Simulation summary

chalcopyrite copper indium sulfide, Na_In, sublattice concentration 1/10 | HSE06 | theoretical widest DOS gap near the Fermi level EF 1.276 eV | theoretical E_LUMO − E_HOMO 0.000 eV [measured: undoped CuInS2 (tetragonal, I-42d): band gap 1.5 eV (direct)]
NiTa2O6 in P42/mnm, Sn substituting for Ni, 1 in 4 | HSE06 (remark: doubtful: the moment doesn't fit the electron count, so bands are partly filled on this k-mesh) | theoretical widest DOS gap near the Fermi level EF 3.273 eV | theoretical E_LUMO − E_HOMO 0.000 eV | M_tot per cell 5 μB | maximum site-projected spin moment 1.754 μB
SrZrO3 in Pnma, P substituting for O (site 2 of 2), 1 in 24 | LDA | theoretical widest DOS gap near the Fermi level EF 1.593 eV | theoretical E_LUMO − E_HOMO 0.271 eV
InGa3Se3S, neutral V_S in a sheet, 48-atom host supercell | HSE06 | theoretical widest DOS gap near the Fermi level EF 1.464 eV | theoretical E_LUMO − E_HOMO 1.464 eV